DFT results

PBEsol run on CaNiPN, film with its surfaces parallel to the (100) planes, film thickness ~7 Å, plane indexed on the ordered lattice, Pb replacing the outermost Ca atoms finished: workfunction = 3.56 eV
HSE12s run on La2C2O (C2/c), (010) surface, 8.6 Å film finished: workfunction = 1.88 eV
r2SCAN+SOC run on AgP2F12, As substituting for P in a sheet, 1 in 6 finished: workfunction = 9.82 eV
r2SCAN run on VNi5 (Cmmm), (100) surface, 3.5 Å film finished: workfunction = 4.89 eV
PBEsol run on TiPd (P21/m), (010) slab, 9.0 Å thick film finished: workfunction = 4.30 eV
vdW-DF-cx run on CaFePN (P4/nmm), (100) surface, 7.3 Å film finished: workfunction = 3.34 eV
PBEsol run on FePdNi4 (C2/m), (110) slab, 9.6 Å thick film finished: workfunction = 4.82 eV
r2SCAN+rVV10 run on ZrCoPt2 (I4/mmm), (100) slab, 5.8 Å thick film finished: workfunction = 4.48 eV
PBEsol run on USbS (P4/nmm), (100) surface, 10.0 Å film finished: workfunction = 3.95 eV
PBEsol run on ThSi2-type YSi2 (I41/amd), (110) slab, 11.1 Å thick film finished: workfunction = 3.90 eV; vs expt.: YSi2 (phase not stated): work function = 3 eV
HSE06 run on Sr2Pd2Ag (P4/mbm), (100) slab, 11.1 Å thick film finished: workfunction = 2.31 eV
vdW-DF-cx run on Ca3Pt4Ga2 (C2/m), (001) slab, 16.9 Å thick film finished: workfunction = 2.41 eV
HISS+SOC run on HfZrBi (Pnma), (010) slab, 7.8 Å thick film finished: workfunction = 3.55 eV
r2SCAN+rVV10 run on Co2NiGa3 (P4/mmm), (110) slab, 7.9 Å thick film finished: workfunction = 4.80 eV
vdW-DF run on AuAgSn2 (P21/m), (001) slab, 7.0 Å thick film finished: workfunction = 3.88 eV
HSE06 run on TaSn3S6Se2, sheet (remark: doubtful) finished: workfunction = 5.42 eV